Calculated properties

Calculations on the (100) surface of Mg2Ru2Sn [P4/mbm] (13.2 Å film) with SG4 yield a work function of 3.82 eV.
With MS-B86bl, we obtain for the (100) surface of IrRh3 [I4/mmm] (5.7 Å film) a work function of 4.96 eV.
Calculations on a (010) film of HfIn2 intermetallic (thickness ≈ 14 Å, Sn substituted for the outermost In) with optB86b-vdW (remark: doubtful) yield a work function of 4.06 eV.
Calculations on the (11-20) surface plane of IrCo2Pt intermetallic [R-3m, No. 166] (5.3 Å thick) with r2SCAN yield a work function of 4.74 eV.
Calculations on the (11-20) surface of YNi4GaAl2 [R-3m] (6.0 Å film) with HSE06 yield a work function of 4.44 eV.
Calculations on the (001) surface plane of sodium rhenium fluoride NaReF6 [Fm-3m, No. 225] (8.4 Å thick) with r²SCAN+D3(BJ)-ATM yield a work function of 6.29 eV.
Calculations on the (110) surface plane of hafnium zirconium carbide HfZr2C3 [I4/mmm, No. 139] (9.3 Å thick) with PBEsol yield a work function of 4.05 eV.
Calculations on the (110) surface plane of Ta3Pt4 intermetallic [I4/mmm, No. 139] (4.7 Å thick) with r2SCAN yield a work function of 4.61 eV.
Calculations on the (11-20) surface plane of C1 Hf2 N3 Ta2 [P-3m1, No. 164] (4.6 Å thick) with r2SCAN yield a work function of 4.04 eV.
With HSE06, we obtain for a (110) film of Ti3WIr2 intermetallic (around 9 Å thick, {110} surface in the parent cubic setting) a work function of 4.52 eV.
With r2SCAN, we obtain for the (100) surface plane of Sc2Zn intermetallic [Pnma, No. 62] (9.2 Å thick) a work function of 2.92 eV.
Calculations on the (010) surface plane of Ca2Pd2Bi intermetallic [C2/c, No. 15] (5.6 Å thick) with r²SCAN+SOC yield a work function of 3.50 eV.
Calculations on the (11-20) surface of Zr2WVC4 [R3m] (4.7 Å film) with HSE06 yield a work function of 3.84 eV.
With AM05, we obtain for the (100) surface plane of NiCu2Al intermetallic [I4/mmm, No. 139] (3.5 Å thick) a work function of 4.21 eV.
Calculations on the (110) surface of CoPt3Cu2 [Pmm2] (6.5 Å film) with r2SCAN yield a work function of 5.25 eV.
Calculations on the (10-10) surface plane of zirconium copper aluminum silicide Zr3CuAl3Si2 [P-62m, No. 189] (17.4 Å thick) with HSE06 yield a work function of 3.58 eV.
With LDA, we obtain for the (100) surface plane of Cu3 Sb1 Te4 [I-42m, No. 121] (15.1 Å thick) a work function of 5.09 eV.
With LDA, we obtain for a sheet of palladium zirconium molybdenum selenide PdZrMoSe6 [Cm, No. 8] (2-layer) (remark: doubtful) a work function of 5.77 eV.
Calculations on a sheet of Sn2Te2Se with MS1 yield a work function of 4.85 eV.
With r2SCAN, we obtain for a sheet of tungsten rhenium sulfide WReS4 [Cm, No. 8] (2-layer) a work function of 4.38 eV.
With HSE06, we obtain for a (100) film of Pt4Ni5 intermetallic (around 8 Å thick, {110} surface in the parent cubic setting) (remark: doubtful: the cells may be in different spin or electronic states, so their differences needn't come from the stated change) a work function of 4.45 eV.
Calculations on the (110) surface plane of ZrAuZn2 intermetallic [Fm-3m, No. 225] (9.0 Å thick) with optB88-vdW yield a work function of 4.46 eV.
With PBEsol, we obtain for the (100) surface plane of iron thallium sulfide Fe2TlS2 [I4/mmm, No. 139] (3.6 Å thick) a work function of 4.61 eV.
With LDA, we obtain for the (100) surface plane of palladium gold tin antimonide PdAuSn6Sb2 [C2, No. 5] (11.6 Å thick) (remark: doubtful: the cells may differ in a second way, such as a distortion that only some of them made, so their differences needn't come from the stated change) a work function of 4.42 eV.